{"formula": "TiNb6Ga", "sg": "Amm2, orthorhombic", "case": "manganese at the titanium position (Mn_Ti), 1 in every 4 substituted", "xc": "HSE06", "substitution energy [eV]": 2.16}
{"formula": "Ga8PAs7", "sg": "Fmm2", "xc": "rSCAN", "calculated widest gap near the Fermi level [eV]": 1.069, "calculated gap between filled and empty levels [eV]": 1.069}
{"formula": "Nb2RuCo3", "sg": "P63/mmc, hexagonal", "case": "(10-10) face, thickness t = 8.2 Å", "xc": "r²SCAN", "density of states within about 0.2 eV of the Fermi level [states/eV per atom]": 1.004, "spin polarisation near the Fermi level [%]": -17.73, "largest spin moment on one atom [μB]": 1.784}
{"formula": "Np2Ni2In", "sg": "P4/mbm", "case": "(100) surface, 7.0 Å film", "xc": "LDA+SOC", "remark": "not the ground state", "net magnetic moment [μB per atom]": 1.22}
{"formula": "ScZr3In3", "sg": "P63/m, hexagonal", "xc": "PET-MAD-S 1.6 (machine-learned potential)", "lowest optical phonon at the zone centre (negative if imaginary) [cm⁻¹]": 63.37}
{"formula": "BaSbAs", "sg": "P21/m, monoclinic", "xc": "r²SCAN", "density of states within about 0.4 eV of the Fermi level [states/eV per atom]": 0.305}
{"formula": "V2AlC MAX phase", "case": "chromium at the vanadium position (Cr_V), 1 in every 16 substituted", "xc": "r²SCAN", "substitution energy [eV]": 1.09}
{"formula": "Sr4PtPd5P6", "sg": "Immm, orthorhombic", "case": "neutral strontium self-interstitial (Sr_i), 32 atoms per supercell", "xc": "r²SCAN", "largest shift of a host atom [Å]": 1.770}
{"formula": "Mo3VS3Te5", "sg": "P1, triclinic", "case": "tungsten at the molybdenum position (W_Mo) (site 1 of 3), 1 in every 6 substituted", "xc": "LDA", "density of states within about 0.4 eV of the Fermi level [states/eV per atom]": 0.352}
{"formula": "chalcopyrite AgInS2", "sg": "I-42d, tetragonal", "case": "selenium at the silver position (Se_Ag), 1 in every 8 substituted", "xc": "r2SCAN+rVV10", "net spin moment of the cell [μB]": 1, "largest spin moment on one atom [μB]": 0.410}
{"formula": "Y2ScAlO6", "sg": "P21/c, monoclinic", "xc": "HSE06", "volume [Å³ per atom]": 11.2}
{"formula": "Ba3GeO", "sg": "Pnma, orthorhombic", "case": "(001) face, thickness t = 3.7 Å", "xc": "HSE06", "mean distance to the nearest neighbour [Å]": 2.712, "distance between the film's outermost nuclei [Å]": 2.226, "shortest distance between two atoms [Å]": 2.506}
{"formula": "FrAg3S2", "sg": "P-3m1", "xc": "PBEsol", "onset of strong absorption (10 per μm) [eV]": 2.403, "reflectance at 589 nm [%]": 23.31, "refractive index at 589 nm": 2.866, "extinction coefficient at 589 nm": 0.031, "refractive index at 193 nm": 1.531, "extinction coefficient at 193 nm": 0.809}
{"formula": "rocksaline MgMoN2", "case": "sodium at the molybdenum position (Na_Mo), 1 in every 8 substituted", "xc": "HSE06", "remark": "doubtful: the moment doesn't fit the electron count, so bands are partly filled on this k-mesh", "calculated gap between filled and empty levels [eV]": 0.000, "net spin moment of the cell [μB]": 0.778, "largest spin moment on one atom [μB]": 0.200}
{"formula": "Mg5AuZn2", "sg": "I4/mcm, tetragonal", "case": "mercury at the gold position (Hg_Au), Hg doping level: 25%", "xc": "rVV10", "density of states within about 0.4 eV of the Fermi level [states/eV per atom]": 0.331}
{"formula": "NaSr3Be3B3O9F4", "sg": "R3m, rhombohedral", "xc": "DD-r2SCANH", "calculated widest gap near the Fermi level [eV]": 9.245, "calculated gap between filled and empty levels [eV]": 9.245}
{"formula": "Sr2ZrSnO6", "sg": "P21/c, monoclinic", "xc": "HSE06", "lattice constant a [Å]": 5.745, "lattice constant b [Å]": 5.773, "lattice constant c [Å]": 9.954, "density [g/cm³]": 5.924, "mean distance to the nearest neighbour [Å]": 2.156, "β of the conventional cell [°]": 125.2}
{"formula": "Zr6GaAl", "sg": "P-6m2, hexagonal", "xc": "SG4", "density of states within about 0.4 eV of the Fermi level [states/eV per atom]": 0.918}
{"formula": "Zr2BrCl5", "sg": "Amm2, orthorhombic", "case": "tellurium at the bromine position (Te_Br), 1 in every 4 substituted", "xc": "r2SCAN+D3(BJ)", "lattice constant a [Å]": 6.083, "lattice constant b [Å]": 10.97, "lattice constant c [Å]": 6.640, "mean distance from the doped site to its 2 nearest neighbours [Å]": 2.756, "change in volume per atom [%]": 1.524}
{"formula": "YNi3Cu2", "sg": "P6/mmm", "case": "Au substituting for Cu, 1 in 12", "xc": "PBEsol", "substitution energy [eV]": -0.11}
{"formula": "KIrF6", "case": "(11-20) thin film, ca. 8 Å thick, in the ordered crystal's own setting, outermost F sites occupied by Br", "xc": "PBEsol", "ionization potential [eV]": 5.86}
{"formula": "Sc2In3Ga3N8", "sg": "P3m1, trigonal", "case": "boron at the gallium position (B_Ga) (site 1 of 3), 1 in every 12 substituted", "xc": "HSE06", "remark": "doubtful: the cell isn't fully relaxed", "calculated widest gap near the Fermi level [eV]": 1.453, "calculated gap between filled and empty levels [eV]": 1.453}
{"formula": "LaYO3", "sg": "P6/mmm, hexagonal", "case": "(10-11) face, thickness t = 16.2 Å", "xc": "HSE12", "calculated band gap [eV]": 3.85}
{"formula": "TiCoSn", "sg": "Pnma, orthorhombic", "case": "(010) face, thickness t = 8.1 Å", "xc": "r2SCAN+rVV10", "surface energy [J/m²]": 2.05}
{"formula": "Ba5Pt2In", "sg": "Fmmm, orthorhombic", "case": "neutral barium vacancy (V_Ba) (14-fold site), 32-atom host supercell, chemical potentials taken from the elemental phases", "xc": "rMS-RPBEl", "remark": "doubtful: it includes the strain energy of another functional's geometry", "formation energy [eV]": 0.19}
{"formula": "CaY2As2", "sg": "P4/mbm", "case": "(100) surface, 7.8 Å film", "xc": "sX-LDA", "remark": "doubtful: the gap is so narrow that the bands may be crossed or inverted", "calculated band gap [eV]": 0.05}
{"formula": "Ti3Te", "sg": "Pm-3m, cubic", "case": "(111) face, thickness t = 7.1 Å", "xc": "LDA", "remark": "doubtful: it includes the strain energy of another functional's geometry", "surface energy [J/m²]": 1.56}
{"formula": "Ta8W", "sg": "I4/mmm", "case": "(100) surface, 9.8 Å film", "xc": "r²SCAN", "work function [eV]": 3.80}
{"formula": "La3Ru", "sg": "Pnma, orthorhombic", "xc": "r²SCAN", "lattice constant a [Å]": 7.251, "lattice constant b [Å]": 10.04, "lattice constant c [Å]": 6.843}
{"formula": "cotunnite-type CaF2", "case": "neutral fluorine self-interstitial (F_i), 48 atoms per supercell", "xc": "r²SCAN", "calculated widest gap near the Fermi level [eV]": 6.512, "calculated gap between filled and empty levels [eV]": 2.144, "experiment": "undoped CaF2 (Fm-3m): band gap 12.5 eV"}
{"formula": "BaLaPd2As2", "sg": "P-3m1, trigonal", "xc": "r²SCAN", "lattice constant a [Å]": 4.380, "lattice constant c [Å]": 8.787}
{"formula": "Ir3Cu2", "sg": "R-3m", "xc": "MACE-MPA-0 (machine-learned potential)", "bulk modulus [GPa]": 271}